r²SCAN+D3(BJ)-ATM run on BaSnWO6 [P312], on the lattice of SrSnWO6 finished: calculated VBM–CBM gap = 2.83 eV
rMS-RPBEl run on AuLa2Zn3 [Pmm2] finished: D(E) averaged from about 0.4 eV below to about 0.4 eV above E_F = 0.844 states/eV per atom
DFT-PBEsol run on Al3LaPt4 [R-3m] finished: D(E) averaged from about 0.2 eV below to about 0.2 eV above E_F = 0.288 states/eV per atom, Voigt–Reuss–Hill shear modulus = 60.44 GPa, isotropic Young's modulus in the Voigt–Reuss–Hill (VRH) scheme = 158.9 GPa, C11 = 250.1 GPa, C12 = 126.1 GPa, C13 = 94.04 GPa
rev-vdW-DF2 run on AlHf4In [P-6m2] finished: D(E) averaged from about 0.2 eV below to about 0.2 eV above E_F = 0.994 states/eV per atom
HSE06+D3(BJ) run on t-Se, (10-10) biaxial strain, ε = -1% finished: calculated VBM–CBM gap = 1.70 eV; vs observed: unstrained Se (hexagonal, P3121): band gap = 1.74 eV (300 K, direct)
PBEsol+DMFT run on Ni6P4Zr [P-6m2] finished: largest persistent d-electron local moment in the paramagnet = 0.039 μB, maximum short-time (τ = 0) d-shell moment = 1.006 μB, quasiparticle mass enhancement = 1.187
hybrid DFT (HSE06) run on FeGa2S4 [P-42m] (remark: not the ground state) finished: net magnetic moment μ = 0.57 μ_B/atom
DFT (r2SCAN) run on Cs2NbF4 [I4/mmm], on the lattice of Cs2VF4 finished: D(E) averaged from about 0.4 eV below to about 0.4 eV above E_F = 0.696 states/eV per atom, frequency of the highest optical mode at Γ in the computed cell = 512.9 cm⁻¹